When cubic PbZrO3 in Pm-3m is calculated with r2SCAN meta-GGA, the ρ is 7.982 g/cm^3, the mean distance to the closest neighbouring atom is 2.253 angstrom, the lattice parameter a is 4.161 angstrom and the avg. NN distance at the Zr site (6 neighbors) is 2.081 angstrom. In the lab, it shows a density of 7.9826 g/cm³ (cubic perovskite, 520 K, X-ray density from lattice constant) and a = 4.15 Å (cubic, 573 K).

We ran GGA-PBE on HT-clinoenstatite magnesium metasilicate ((001) biaxial strain, ε = +0.75%) and found that its distance from Si to its farthest first-shell neighbor is 1.682 angstrom and its εzz (z normal to the (001) plane) is -0.461 %.

We ran vdW-DF2 on CdHgCl2Br2 in P21/m and found that its electron effective mass is 0.34 m_0.

We ran GGA-PBEsol on a two-dimensional crystal of gallium(II) telluride and found that its theoretical lowest direct band-gap energy E_dir is 1.957 eV.